| Crystal | Case | Functional | Remark | Reactive adsorption energy from the gas (negative if exothermic) [eV] |
|---|---|---|---|---|
| HBr on a-HfO2 with 6.7 F per nm² | coverage 0.84 per nm², reacted: split into Br (on Hf) and H (on O), 1 Br-H bond opened | HSE06-D3//r²SCAN+rVV10 | not checked against measurements; one small patch, and a learned potential made the glass; the surface is metastable, as it has a lower form; other products may be lower | -1.62 |